Simulation summary

1. vanadium selenide V5Se4 [C2/m, no. 12]: DFT-r2SCAN mean Bader basin volume (V) 11.7 Å³, mean Bader basin volume (Se) 26.8 Å³
2. TaNiLaSrO6 [Cm, no. 8]: r2SCAN+U mean Bader basin volume (Sr) 15.8 Å³, mean Bader basin volume (La) 17.9 Å³, mean Bader basin volume (Ni) 8.5 Å³, mean Bader basin volume (Ta) 8.8 Å³, mean Bader basin volume (O) 12.5 Å³
3. Mn5GaSe8 [F-43m]: DFT-r2SCAN mean Bader basin volume (Mn) 12.2 Å³, mean Bader basin volume (Ga) 15.9 Å³, mean Bader basin volume (Se) 29.2 Å³
4. VW [Cmmm]: DFT-r2SCAN mean Bader basin volume (V) 11.1 Å³, mean Bader basin volume (W) 18.1 Å³
5. C10H4O2S2 [P21/c]: r2SCAN+rVV10 mean Bader basin volume (C) 10.1 Å³, mean Bader basin volume (H) 5.7 Å³, mean Bader basin volume (O) 17.6 Å³, mean Bader basin volume (S) 23.0 Å³
6. titanium nickel arsenide Ti2NiAs2 [P63/mmc, no. 194]: DFT-r2SCAN mean Bader basin volume (Ti) 10.5 Å³, mean Bader basin volume (Ni) 12.5 Å³, mean Bader basin volume (As) 21.6 Å³
7. La2MgPt3Ga4 intermetallic [P-4m2, no. 115]: DFT-r2SCAN mean Bader basin volume (La) 21.9 Å³, mean Bader basin volume (Mg) 6.5 Å³, mean Bader basin volume (Pt) 26.8 Å³, mean Bader basin volume (Ga) 17.6 Å³
8. ScPd2Cu2 intermetallic [C2/m, no. 12]: DFT-r2SCAN mean Bader basin volume (Sc) 9.9 Å³, mean Bader basin volume (Pd) 18.1 Å³, mean Bader basin volume (Cu) 13.4 Å³
9. Hf8In2C3N3 [P-3m1]: DFT-r2SCAN mean Bader basin volume (Hf) 12.8 Å³, mean Bader basin volume (In) 26.6 Å³, mean Bader basin volume (C) 13.8 Å³, mean Bader basin volume (N) 12.3 Å³
10. C14H13N3O2 [P-1, no. 2]: r2SCAN+rVV10 mean Bader basin volume (C) 9.7 Å³, mean Bader basin volume (H) 6.2 Å³, mean Bader basin volume (O) 15.4 Å³, mean Bader basin volume (N) 15.3 Å³
11. Sr6AgAu2N [P21/c]: DFT-r2SCAN mean Bader basin volume (Sr) 23.6 Å³, mean Bader basin volume (Ag) 46.8 Å³, mean Bader basin volume (Au) 52.9 Å³, mean Bader basin volume (N) 23.2 Å³
12. Ba2ZnBi2 intermetallic [Ibam, no. 72]: r2SCAN+rVV10 mean Bader basin volume (Ba) 31.3 Å³, mean Bader basin volume (Zn) 18.2 Å³, mean Bader basin volume (Bi) 52.6 Å³
13. PuVO5 [C2/c]: r2SCAN+U mean Bader basin volume (Pu) 15.0 Å³, mean Bader basin volume (V) 7.7 Å³, mean Bader basin volume (O) 17.7 Å³
14. NaPbGaF6 [P312]: DFT-r2SCAN mean Bader basin volume (Na) 7.8 Å³, mean Bader basin volume (Pb) 22.8 Å³, mean Bader basin volume (Ga) 6.5 Å³, mean Bader basin volume (F) 15.8 Å³
15. Na2CeNpN4 [P2/m]: DFT-r2SCAN mean Bader basin volume (Na) 9.1 Å³, mean Bader basin volume (Ce) 17.3 Å³, mean Bader basin volume (Np) 15.8 Å³, mean Bader basin volume (N) 17.1 Å³
16. nickel monosilicide [Pmmn, no. 59]: DFT-r2SCAN mean Bader basin volume (Ni) 11.5 Å³, mean Bader basin volume (Si) 11.1 Å³
17. LaAuZn2Ga [Imm2]: DFT-r2SCAN mean Bader basin volume (La) 22.8 Å³, mean Bader basin volume (Au) 25.0 Å³, mean Bader basin volume (Zn) 17.0 Å³, mean Bader basin volume (Ga) 18.7 Å³
18. K8Br4Cl3 [C2/m, no. 12]: r2SCAN+rVV10 mean Bader basin volume (K) 23.5 Å³, mean Bader basin volume (Br) 47.2 Å³, mean Bader basin volume (Cl) 42.1 Å³
19. SrFe2Al3 intermetallic [Cmcm, no. 63]: DFT-r2SCAN mean Bader basin volume (Sr) 20.1 Å³, mean Bader basin volume (Fe) 21.8 Å³, mean Bader basin volume (Al) 16.1 Å³
20. La2CuZn [P4/mmm]: DFT-r2SCAN mean Bader basin volume (La) 25.0 Å³, mean Bader basin volume (Cu) 25.6 Å³, mean Bader basin volume (Zn) 26.1 Å³
21. nickel aluminum silicide Ni9AlSi2 [P4/mmm, no. 123]: DFT-r2SCAN mean Bader basin volume (Ni) 11.2 Å³, mean Bader basin volume (Al) 4.9 Å³, mean Bader basin volume (Si) 10.7 Å³
22. EuSbO2Br [Cmcm, no. 63]: DFT-r2SCAN mean Bader basin volume (Eu) 19.3 Å³, mean Bader basin volume (Sb) 18.8 Å³, mean Bader basin volume (O) 13.7 Å³, mean Bader basin volume (Br) 32.8 Å³
23. cesium rubidium titanium fluoride CsRbTiF6 [P312, no. 149]: DFT-r2SCAN mean Bader basin volume (Cs) 38.5 Å³, mean Bader basin volume (Rb) 26.2 Å³, mean Bader basin volume (Ti) 6.5 Å³, mean Bader basin volume (F) 17.5 Å³
24. sodium chromium hafnium oxide NaCrHfO4 [Imma, no. 74]: r2SCAN+U mean Bader basin volume (Na) 8.4 Å³, mean Bader basin volume (Cr) 8.2 Å³, mean Bader basin volume (Hf) 10.2 Å³, mean Bader basin volume (O) 14.9 Å³
25. strontium manganese oxide Sr4Mn3O10 [I4/mmm, no. 139]: r2SCAN+U mean Bader basin volume (Sr) 15.2 Å³, mean Bader basin volume (Mn) 6.5 Å³, mean Bader basin volume (O) 11.9 Å³
26. HfIrSn intermetallic [P-62m, no. 189]: DFT-r2SCAN mean Bader basin volume (Hf) 13.9 Å³, mean Bader basin volume (Ir) 24.3 Å³, mean Bader basin volume (Sn) 18.8 Å³
27. gamma-Sr2GeSe4: r2SCAN+rVV10 mean Bader basin volume (Sr) 20.0 Å³, mean Bader basin volume (Ge) 15.1 Å³, mean Bader basin volume (Se) 36.4 Å³
28. Y5Pd4Cu intermetallic [P4/mmm, no. 123]: DFT-r2SCAN mean Bader basin volume (Y) 15.8 Å³, mean Bader basin volume (Pd) 27.4 Å³, mean Bader basin volume (Cu) 24.6 Å³
29. calcium titanium ruthenium oxide Ca2TiRuO6 [P21/c, no. 14]: DFT-r2SCAN mean Bader basin volume (Ca) 11.3 Å³, mean Bader basin volume (Ti) 6.8 Å³, mean Bader basin volume (Ru) 10.3 Å³, mean Bader basin volume (O) 12.1 Å³
30. C13H18BrClO3 [P21, no. 4]: r2SCAN+rVV10 mean Bader basin volume (C) 8.0 Å³, mean Bader basin volume (H) 6.4 Å³, mean Bader basin volume (O) 15.5 Å³, mean Bader basin volume (Br) 33.8 Å³, mean Bader basin volume (Cl) 29.7 Å³
31. ordered Bi2Te0.5S2.5 [C2/m, no. 12]: r2SCAN+rVV10 mean Bader basin volume (Bi) 23.5 Å³, mean Bader basin volume (Te) 33.6 Å³, mean Bader basin volume (S) 32.9 Å³
32. LaCoSn3 intermetallic [I4mm, no. 107]: DFT-r2SCAN mean Bader basin volume (La) 24.0 Å³, mean Bader basin volume (Co) 16.4 Å³, mean Bader basin volume (Sn) 26.1 Å³